{"compound": "As₂Cs₄Zn (11-20)", "space_group": "R-3m, No. 166", "system": "6.2 Å thick film", "method": "r2SCAN+SOC", "remark": "doubtful: it includes the strain energy of another functional's geometry", "surface energy γ [J m⁻²]": 0.17}
{"compound": "CaRhN", "space_group": "P4/mmm", "system": "(110) surface, 7.5 Å film", "method": "BLYP", "remark": "doubtful: it includes the strain energy of another functional's geometry", "surface energy γ [J m⁻²]": 0.60}
{"compound": "AsGa₂In₂P₃ (010)", "space_group": "Cm, No. 8", "system": "6.0 Å thick film", "method": "PET-OMat-S (machine-learned potential)", "surface energy γ [J m⁻²]": 0.54}
{"compound": "HfZr2Ag", "space_group": "P4/mmm", "system": "(110) surface, 4.4 Å film", "method": "HSE06", "remark": "doubtful: it includes the strain energy of another functional's geometry", "surface energy γ [J m⁻²]": 1.60}
{"compound": "TiNbAlN", "space_group": "P-6m2", "system": "(11-20) surface, 4.5 Å film", "method": "PBEsol", "surface energy γ [J m⁻²]": 2.40}
{"compound": "PtSeTe (010)", "space_group": "P2₁/m, No. 11", "system": "5.9 Å thick film", "method": "PBEsol", "surface energy γ [J m⁻²]": 0.87}
{"compound": "AuInScZn (110)", "space_group": "F-43m, No. 216", "system": "7.0 Å thick film", "method": "r2SCAN", "surface energy γ [J m⁻²]": 0.97}
{"compound": "Ga₂GeMgO₆ (100)", "space_group": "C2/c, No. 15", "system": "8.3 Å thick film", "method": "HSE06", "surface energy γ [J m⁻²]": 0.17}
{"compound": "N₃Y₂Zr₂ (001)", "space_group": "C2/m, No. 12", "system": "11.1 Å thick film", "method": "r2SCAN+D3(BJ)-ATM+SOC", "remark": "doubtful: it includes the strain energy of another functional's geometry", "surface energy γ [J m⁻²]": 1.99}
{"compound": "InNi₄Sn₆ (100)", "space_group": "I-42m, No. 121", "system": "10.1 Å thick film", "method": "LDA", "remark": "doubtful: it includes the strain energy of another functional's geometry", "surface energy γ [J m⁻²]": 0.92}
{"compound": "Zr3Au2In", "space_group": "P4/mmm", "system": "(101) surface, 12.0 Å film", "method": "HSEsol", "remark": "doubtful: it includes the strain energy of another functional's geometry", "surface energy γ [J m⁻²]": 1.83}
{"compound": "KTe₂Y (10-10)", "space_group": "R-3m, No. 166", "system": "5.1 Å thick film", "method": "r2SCAN", "surface energy γ [J m⁻²]": 0.58}
{"compound": "NiSc₆Zn₅ (010)", "space_group": "Cmmm, No. 65", "system": "20.8 Å thick film", "method": "SOGGA", "remark": "doubtful: it includes the strain energy of another functional's geometry", "surface energy γ [J m⁻²]": 1.55}
{"compound": "AsBiRu (010)", "space_group": "P2₁/c, No. 14", "system": "9.7 Å thick film", "method": "r2SCAN", "surface energy γ [J m⁻²]": 0.90}
{"compound": "IrNi₅Zn₄ (101)", "space_group": "P4/mmm, No. 123", "system": "7.8 Å thick film", "method": "LDA", "remark": "doubtful: it includes the strain energy of another functional's geometry", "surface energy γ [J m⁻²]": 2.93}
{"compound": "Ag₂MgS₄Ti (100)", "space_group": "I-4, No. 82", "system": "8.5 Å thick film", "method": "r2SCAN", "surface energy γ [J m⁻²]": 0.56}